First-principles data

Crystal & Space group & Case & Functional & Remark & Result \\
\hline
BaIrSbO$_{6}$ & P312 & neutral H interstitial ($\mathrm{H_{i}}$), 27-atom cell, chemical potentials of the pure elements & mBEEF & doubtful: it includes the strain energy of another functional's geometry & formation energy -0.51 eV \\
Zr-Nb-Co compound ZrNbCo$_{4}$ & F$\bar{4}$3m & Sc at the Zr position ($\mathrm{Sc_{Zr}}$), substitution level 1/4 & HSE03 & - & density of states within about 0.4 eV of the Fermi level 0.660 states/eV per atom; spin polarisation near the Fermi level 30.35 %; net spin moment of the cell 21.52 μB; largest spin moment on one atom 1.870 μB \\